Computed values

Crystal  Method  Remark  Bader charge of the O atom (charge -1) [e]  Distance from the O atom to its nearest neighbour, Mo (charge -2) [Å]  Bader charge of the O atom (charge -2) [e]
vacancy of Mo beside O on Te's site in free-standing monolayer 2H-MoTe2  hybrid DFT (HSE06)  such sites, shapes and spins missed their lab check  -1.03  1.89  -1.02